MgScNO (space group No. 123) (at 5 GPa) was studied in r2SCAN, where its lowest ω_opt(Γ) (< 0 if imaginary) equals 264.6 cm^-1, its Tr(κL)/3 at 300 K equals 32.85 W/(m K), its κL perpendicular to c at 300 K equals 33.28 W/(m K), its c-axis component of the lattice thermal conductivity tensor at 300 K equals 32.01 W/(m K) and its direction-averaged lattice contribution to the thermal conductivity at 300 K with every element isotopically pure equals 33.88 W/(m K).

Sc2Zr2Si3GeAs4 (space group Fmm2) was studied in PBEsol (remark: doubtful: the cell and its end members may not have kept one structure), where its ΔE_mix vs. P4mm ScZrGe₂As₂ and P4mm ScZrSi₂As₂ equals 2.857 meV per atom.

ordered Cd₀.₅Hg₀.₅S₀.₅Se₀.₅ (space group No. 25) was studied in PBE0, where its computed energy gap equals 1.46 eV.

Within PET-MAD-S 1.6 (machine-learned potential), Li4MgZn3As4 (space group P-43m) is found to have a Tr(κL)/3 at 300 K of 4.844 W/(m K) and a direction-averaged lattice contribution to the thermal conductivity at 300 K with every element isotopically pure of 4.963 W/(m K).

Nb3VO10 (space group P1) was studied in HSE06, where its average volume per atom equals 21.2 A^3/atom.

TiTaW₄ (space group No. 65) was studied in PBEsol, where its lowest ω_opt(Γ) (< 0 if imaginary) equals 143.8 cm^-1, its λe-ph equals 0.320 and its electronic mean free path at T = 300 K equals 12.42 nm.

Within PBEsol, Ga2B2NAs3 (space group Cm) (remark: without LO-TO splitting) is found to have an ω_max(Γ) of 701 cm^-1.

Ba₂PdCu (space group No. 160) was studied in rSCAN, where its near-Fermi-level density of states (DOS, window half-width ≈ 0.2 eV) equals 0.855 states/eV per atom and its average Fermi velocity equals 3.473 10⁵ m/s.

InTiZnGa (space group No. 47) was studied in PBEsol+DMFT, where its largest persistent d-electron local moment in the paramagnet equals 0.123 μ_B, its maximum instantaneous local moment of a d shell equals 1.685 μ_B and its quasi-particle mass in units of the bare band mass equals 1.160.

Within r2SCAN, In₄AlGaN₆ (space group No. 6) (remark: without LO-TO splitting) is found to have an ω_max(Γ) of 683 cm^-1.

Within PBEsol, L12 ZrPt₃ (space group No. 221) is found to have a lowest ω_opt(Γ) (< 0 if imaginary) of 118.1 cm^-1.

Sr₂Sc₂Si₂O (space group No. 139) was studied in SevenNet-l3i5 (machine-learned potential), where its GH equals 28.37 GPa, its Hill-averaged Young's modulus equals 72.88 GPa, its elastic stiffness c11 equals 96.88 GPa, its elastic stiffness c12 equals 66.63 GPa, its elastic stiffness c13 equals 30.05 GPa and its elastic stiffness c33 equals 76.63 GPa.

Within r2SCAN, Au2InPd2Sb (space group P-4m2) is found to have a c-axis resistivity scaling figure of merit (ρ0λ) of 16.30 10⁻¹⁶ Ω m².

W2CuNi (space group Pmm2) was studied in HSE06 (remark: doubtful: differences from other cells or methods may come from unequal k-meshes, smearings or other settings), where its lowest ω_opt(Γ) (< 0 if imaginary) equals -48.73 cm^-1.

Within optB88-vdW, BeZnS2 (space group P-4m2) is found to have an elastic-constant Debye temperature TD of 473.1 K.

Within r2SCAN, CsLi2Cl2I (space group P21/m) is found to have a density of 3.007 g/cc, an average nearest-neighbour interatomic distance of 2.569 Å, a lattice parameter a of 7.654 Å, a unit cell dimension b of 6.045 Å, a lattice constant c of 8.580 Å and a β (conventional cell) of 106.6 degrees.

Within LDA, Ba₂IrZnO₆ (space group No. 225) (-1% biaxial strain in the (001) plane) (remark: not the ground state) is found to have a near-Fermi-level density of states (DOS, window half-width ≈ 0.2 eV) of 0.690 states/eV per atom, a spin polarization P close to the Fermi level of 17.46 % and a maximum atom-resolved spin moment of 0.846 μ_B.

Within r2SCAN, Cd4MgSe4Te (space group Imm2) is found to have a formation enthalpy of -0.83 eV/atom.

Within PBEsol, CaLuS₂ (space group No. 123) is found to have an elastic-constant Debye temperature TD of 378.6 K.

Sc₆TeSe₁₂ (space group No. 148) was studied in PBEsol, where its average volume per atom equals 23.7 A^3/atom.

Within r2SCAN, SnSi₂ (space group No. 119) (at 6 GPa) (remark: without LO-TO splitting) is found to have an ω_max(Γ) of 481 cm^-1.

Within PET-OMAD-S+D3(BJ) (machine-learned potential), Sn₃S₃Se₂Te (space group No. 146) (remark: doubtful: it relaxed to a cell whose proportions differ from the given one's by over 8%) is found to have an elastic stiffness c44 of 14.67 GPa and a νH of 0.309.

VWRhPt (space group Pmmm) was studied in r2SCAN, where its lowest ω_opt(Γ) (< 0 if imaginary) equals 106.8 cm^-1.

Within revM11, Sr₂CdSb₂ (space group No. 36) (-1% uniaxial strain along [001]) is found to have a computed Eg^dir of 5.157 eV.